Calculated properties

RhV₇ in I4/mmm / HSE06 hybrid DFT / theoretical band gap 0.0 eV